Crystal; Theory; Valence offset (film less substrate) [eV]; Conduction offset (film less substrate) [eV]
cubic Si(100)/rhombohedral CaPtF6(11-20) heterostructure; r²SCAN+rVV10 with HSE06 band edges; 3.47; -0.0605